DFT results

crystal & space group & system & method & remark & result & experimental value \\
\hline
KInS2 & R3m, rhombohedral & - & DFT (PBEsol) & - & static dielectric constant 12.7 & - \\
Na2CdSbH & P4/mmm & - & vdW-DF2 & without LO-TO splitting & highest zone-center phonon frequency 745 cm-1 & - \\
Hf2S & P6_3/mmc, hexagonal & biaxial ε∥ = -0.75%, (0001) plane & rev-vdW-DF2 & - & energy relative to the unstrained cell 1.585 meV/atom; mean in-plane stress, positive in tension -1.665 GPa & - \\
Pt10CuNi & Imm2, orthorhombic & - & HSE06 hybrid DFT & doubtful & formation energy -0.07 eV/atom & - \\
ZrTe2 & R-3m & - & r2SCAN+D3(BJ) & - & density 6.111 g/cm³; mean distance to the nearest neighbour 2.902 Å; lattice constant a 3.983 Å; lattice constant c 41.11 Å; mean distance from the Te site to its 3 nearest neighbours 2.903 Å & ZrTe2 (P-3m1): density = 6.38 g/cm³ \\
KNaI2Cl4 & P-1 & - & r2SCAN meta-GGA & doubtful & hole mass (harmonic mean over directions) 1.918 m_e & - \\
Ca2TiGeO6 & Fm-3m, cubic & - & rigid-ion Morse (force field) & - & longitudinal speed of sound in a polycrystal 8.789 km/s; transverse speed of sound in a polycrystal 5.034 km/s; elastic Debye temperature 750.0 K & - \\
Ti2Ru3RhAl2 & I-4m2, tetragonal & - & r2SCAN meta-GGA & - & density of states within about 0.2 eV of the Fermi level 0.467 states/eV per atom & - \\
ScInAlN3 & P3m1 & at 8 GPa & DD-PBE0 & - & theoretical band gap 2.60 eV & - \\
Cu2HgBr2ClI & P1 & - & HSE06 hybrid DFT & - & density 5.231 g/cm³; mean distance to the nearest neighbour 2.464 Å; lattice constant a 5.897 Å; lattice constant b 6.005 Å; lattice constant c 7.027 Å; mean distance from Br to its 3 nearest neighbours 2.558 Å & - \\
YInSTe & R3m, rhombohedral & - & rMGGAC & doubtful & mean electron effective mass 1.14 m_e & - \\
MgHgZnS3 & Imm2, orthorhombic & - & r2SCAN meta-GGA & - & hole mass (harmonic mean over directions) 0.471 m_e & - \\
Pt2CuLi & Fm-3m, cubic & - & r2SCAN+D3(BJ)-ATM & - & theoretical band gap 0.00 eV & - \\
Sr2CdS3 & Immm & - & HSE06 hybrid DFT & - & volume 25.1 Å³/atom & - \\
Ag2ZnPbTe4 & I-42m, tetragonal & at 2 GPa & TM & - & density of states within about 0.2 eV of the Fermi level 0.302 states/eV per atom & - \\
Pt3Te4Se2 & R3, rhombohedral & - & r2SCAN+D3(BJ) & - & formation energy -0.42 eV/atom & - \\